Simulation summary

When RuNi3Pt2 (space group P3m1, trigonal) is calculated with PET-OMat-S (machine-learned potential), the minimum optical phonon frequency ω_min at the Γ point (imaginary modes negative) is 44.52 cm^-1.
When Sc5Rh4Cu (space group P4/mmm, tetragonal) is calculated with r²SCAN, the length of lattice vector a is 3.201 Å, the lattice constant c is 16.35 Å, the density ρ is 6.941 g/cm³, the average distance from each atom to its closest neighbor is 2.788 Å, the minimum first-shell coordination distance d_min of Sc is 2.785 Å and the first-shell Sc bond distance (max.) is 2.810 Å.
We ran HSEsol on Ca2Ru3O8 (space group C2/m) (remark: doubtful: the cell isn't fully relaxed) and found that its calculated E_g is 0.61 eV.
We ran rSCAN on PbAs2O6 (space group P-31m, trigonal) and found that its hole effective mass (harmonic mean over directions) is 0.608 m_0.
We ran HSE06 on Mg2Cd2S3Se (space group Amm2, orthorhombic) and found that its mean atomic volume is 24.9 Å3/atom.
When Ba2PtIrSb2 (space group P-6m2, hexagonal) is calculated with r²SCAN, the elastic stiffness coefficient c33 is 81.43 GPa, the elastic stiffness coefficient c44 is 22.76 GPa, the polycrystalline Poisson's ratio ν (Hill average) is 0.335, the aggregate compressional wave velocity V_P is 3.459 km/s, the shear sound speed (polycrystalline) is 1.724 km/s and the Debye characteristic temperature from elastic data is 186.2 K.
We ran HSE06 on HfSeI2 (space group R3m) (remark: doubtful: the cell is unstable against strain in DFT) and found that its elastic stiffness coefficient c11 is 27.08 GPa, its elastic stiffness coefficient c12 is 35.97 GPa, its elastic stiffness coefficient c13 is 3.52 GPa, its elastic stiffness coefficient c33 is 5.13 GPa and its elastic stiffness coefficient c44 is 4.91 GPa.
When MoRuIrO6 (space group P-3m1) (P-3m1 order with 0% unlike pairs) is calculated with LDA (remark: doubtful: it includes the strain energy of another functional's geometry), the ΔH_f is -1.43 eV per atom.
When VSn (space group P2_13, cubic) (on the lattice of VGe) is calculated with PET-OMat-S (machine-learned potential), the B_0 is 293 GPa.
When Pt5LiAg2 (space group I4/mmm, tetragonal) is calculated with r²SCAN, the average DOS within approximately ±0.2 eV of the Fermi level is 0.578 states/eV per atom.
We ran LDA on Nb6MoRu (space group I4/mmm, tetragonal) (+1.2% shear strain between [110] and [001]) and found that its calculated E_g is 0.00 eV.
When AuNbS3 (space group P2_1/m, monoclinic) is calculated with HSE12, the calculated minimum direct band gap is 0.949 eV.
We ran PET-OMat-S (machine-learned potential) on Mn3Al4 (space group I4/mmm) and found that its elastic stiffness coefficient c44 is 152.7 GPa and its polycrystalline Poisson's ratio ν (Hill average) is 0.261.
We ran HSE06 on La4Zn2Ga (space group R-3m, rhombohedral) and found that its minimum optical phonon frequency ω_min at the Γ point (imaginary modes negative) is 47.65 cm^-1.
We ran GGA-PBEsol on ilmenite-type CuVO3 (space group R-3) (+4.5% uniaxial strain along [0001], other dimensions held) and found that its calculated E_g is 0.68 eV.
When Hg3Cd5S7Se (space group P3m1, trigonal) is calculated with Stillinger-Weber (force field), the minimum optical phonon frequency ω_min at the Γ point (imaginary modes negative) is 25.99 cm^-1.
We ran HSE06 on AuCu2AsSe4 (space group P-42m) and found that its calculated E_g is 0.00 eV.
We ran SevenNet-l3i5 (machine-learned potential) on Fe4CoMn4 (space group I4/mmm, tetragonal) and found that its minimum optical phonon frequency ω_min at the Γ point (imaginary modes negative) is 145.9 cm^-1.
When Pb2ZrTiO6 (space group P4/mmm, tetragonal) is calculated with GGA-PBEsol, the calculated minimum direct band gap is 1.621 eV.
We ran AM05 on Nb5Cu3 (space group P4/mmm, tetragonal) and found that its average DOS within approximately ±0.2 eV of the Fermi level is 0.867 states/eV per atom.
When CaSnTeO6 (space group P312, trigonal) is calculated with RS-DDH, the calculated minimum direct band gap is 5.963 eV.
When Ti2Ni2Au (space group P4/mbm, tetragonal) is calculated with HISS, the calculated E_g is 0.00 eV.
We ran HISS on CoCu3 (space group Cmcm, orthorhombic) (spins parallel) and found that its calculated E_g is 0.00 eV.
When V4TiC5 (space group R-3m) (at 1.5 GPa) is calculated with GFN1-xTB (tight binding), the mean atomic volume is 8.8 Å3/atom.